Ag2CdSnS4 in Pm, +4.5% uniaxial strain along [100], other dimensions held | DFT (PBEsol) | minimum optical phonon frequency ω$_{min}$ at the Γ point (imaginary modes negative) 33.26 cm^-1
Ta2WCN2 in Cm | SG4 | formation energy -0.86 eV atom⁻¹
Au4 Ta1 in I4/m | optB88-vdW | formation energy -0.02 eV atom⁻¹
CoPd2Al3 in P4/mmm | hybrid DFT (HSE06) (remark: doubtful: it relaxed to a cell whose proportions differ from the given one's by over 8%) | calculated VBM–CBM gap 0.00 eV
P-Ti$_{3}$AlC, +0.75% uniaxial deformation along [110] | DFT (r2SCAN) | minimum optical phonon frequency ω$_{min}$ at the Γ point (imaginary modes negative) 220.0 cm^-1
In4Al2N5P in P3m1 | DFT (r2SCAN) | formation energy -0.39 eV atom⁻¹
LaPdGa2Si in Imm2 | HSEsol | calculated VBM–CBM gap 0.00 eV
Y4PbGe7 in Cm | DFT (r2SCAN) | average distance between Ge and its 2 nearest neighbours 2.717 Å | average distance between Pb and its 2 nearest neighbours 2.728 Å
La2SnTe in R-3m | DFT (PBEsol) | average volume per atom 33.6 Å3/atom
Br5 Li1 Na2 Tl2 in C2/m | DFT (PBEsol) (remark: doubtful: the cell and its end members may not have kept one structure) | enthalpy of mixing ΔH$_{mix}$ from the C2/m end members Na$_{3}$Tl$_{2}$Br$_{5}$ and Li$_{3}$Tl$_{2}$Br$_{5}$ 17.99 meV per atom
Cd1 In1 Ti10 in C2/m, ε = -3% along [100], all other strain components zero | PET-OMAD-S (machine-learned potential) (remark: doubtful: it relaxed to a cell whose proportions differ from the given one's by over 8%) | minimum optical phonon frequency ω$_{min}$ at the Γ point (imaginary modes negative) 78.93 cm^-1
Mo3 Ta2 V1 in P4/mmm, lattice fixed to that of Ta$_{2}$NbMo$_{3}$ | DFT-LDA | density of states N(E) averaged over approximately E$_{F}$ ± 0.2 eV 0.784 states/eV per atom
Al2 N1 in R$\bar{3}$m | rVV10 | average volume per atom 11.3 Å3/atom
Mn1 P2 Ru1 Sr1 in I$\bar{4}$m2 | DFT (PBEsol) (remark: not the ground state) | incompressibility 79 GPa
Sn2PtS6 in P-3m1 | r2SCAN+rVV10 | hole conductivity effective mass (directional harmonic mean) 2.285 m_0
Hf2 N2 Ti1 in R$\bar{3}$m, [0001]–[1$\bar{1}$00] shear strain: +3.38% | DFT (r2SCAN) (remark: doubtful: the average over energy may be far from the value at the Fermi level itself, and can even change the other way) | density of states N(E) averaged over approximately E$_{F}$ ± 0.2 eV 0.412 states/eV per atom
Br4 Nb1 O1 Tl1 in C2, at 3 GPa | rev-vdW-DF2 | average volume per atom 24.8 Å3/atom
Au1 Ga2 La1 in R$\bar{3}$m | DFT (r2SCAN) | minimum optical phonon frequency ω$_{min}$ at the Γ point (imaginary modes negative) 72.15 cm^-1 | basal-plane ρ$_{e}$-ph at 300 K 22.98 uOhm cm | phonon-limited resistivity along the c axis at 300 K 41.22 uOhm cm | electron-phonon coupling constant λ 0.467 | conduction-electron mean free path at 300 K 6.306 nm
CdTaN2 in P4/mmm | PET-OMat-S (machine-learned potential) (remark: without LO-TO splitting) | ω$_{max}$(Γ) 570 cm^-1
MgSnPAs in Cc | DFT (PBEsol) | Debye temperature (elastic) 273.9 K
SnSTe in C2/m, -0.8% biaxial strain in the (100) plane | r2SCAN+rVV10 | unit-cell edge length a 13.44 Å | cell length b 3.837 Å | unit-cell edge length c 6.662 Å | volumetric mass density 5.404 g/cm3 | average distance from each atom to its closest neighbor 2.703 Å | minimum first-shell coordination distance d$_{min}$ of Sn 2.608 Å
Al1 Nb1 Ti1 W1 in I4/mmm | DFT (PBEsol) | average volume per atom 16.2 Å3/atom
Ga3 Pt1 Sr1 in I4mm | PET-OMAD-S (machine-learned potential) | c$_{44}$ 32.77 GPa | VRH Poisson's ratio 0.328 | v$_{L}$ (polycrystal) 3.696 km s⁻¹ | polycrystalline shear wave velocity 1.872 km s⁻¹ | Debye temperature (elastic) 229.9 K
F6 Ga1 V1 in R$\bar{3}$ | DFT (r2SCAN) (remark: without LO-TO splitting) | ω$_{max}$(Γ) 650 cm^-1